{"compound": "rhombohedral Pt₂NiCuAl₂", "space_group": "R3m", "system": "neutral Al-site vacancy (site 1 of 2), supercell of 24 atoms", "method": "DFT-PBEsol", "density of states within about 0.4 eV of the Fermi level [states/eV per atom]": 0.652}